First-principles data

Formula  Space group  Functional  Remark  Average nearest-neighbor distance ⟨dNN⟩ [Å]  Unit-cell edge length c [Å]  ⟨d⟩ from the Au site to its 2 NNs [Å]
BaAu₂O₂  I4₁/amd, tetragonal  r2SCAN meta-GGA  doubtful  2.150  10.62  2.036